DFT results

According to PBEsol+D3, AlPS4 [No. 16] (remark: doubtful: it includes the strain energy of another functional's geometry) has an energy relative to the I-4 structure of 34.18 meV/atom. According to r²SCAN+D3(BJ), AlAsO4 [No. 109] (remark: doubtful: it includes the strain energy of another functional's geometry) has an energy relative to the I-4 structure of -55.81 meV/atom.